r²SCAN+rVV10 predicts that cubic Bi₃LaO₆ [Ia-3] has a volume of 17.3 Å^3/atom.

DFT-r2SCAN predicts that tetragonal Al₃CoFe [P4mm] has a largest atom-resolved magnetic moment of 0.78 μ_B, a magnetization of 0.03 T, an unsigned degree of spin polarisation at E_F of 0.00 % and a min(E_non-FM) − E_FM of -121 meV per magnetic atom.

r²SCAN+U+rVV10 gives tetragonal FeSbO₄ [I4₁md] a theoretical density of 6.08 g/cm3 and an energy relative to competing phases of -80 meV atom⁻¹. Experimentally, FeSbO4 (rutile, P42/mnm) has a density of 6 g/cm³ (powder).

a learned potential, on a structure that the potential relaxed and DFT didn't predicts that BaHf2O5 [Cmmm] has a MLIP-relaxed volume (no DFT relaxation) of 14.00 Å^3/atom, an energy of formation ΔE_f from a machine-learned interatomic potential at the geometry optimized with that potential rather than DFT of -3.709 eV/atom and an energy relative to competing phases from a machine-learning potential, on a geometry optimized with the potential but not with DFT of 109 meV atom⁻¹.

r²SCAN+rVV10 gives monoclinic Mo₂Cu₂S₅ [P2₁] a magnetic moment per atom of 0.00 Bohr magnetons per atom.

DFT-r2SCAN gives cubic Ti₄O₃N [Pm-3m] a calculated band-gap energy of 0.00 eV.

DFT-r2SCAN predicts that rhombohedral IrIn₂O₅ [R-3m] has a theoretical density of 7.95 g/cm3, an energy relative to competing phases of 284 meV atom⁻¹, a cohesive energy of 4.49 eV/atom and an electronic DOS g(E_F) of 0.17 per eV per atom.

rev-vdW-DF2 predicts that tetragonal NaK₂I₂ [P4/nmm] has a magnetic moment per atom of 0.00 Bohr magnetons per atom.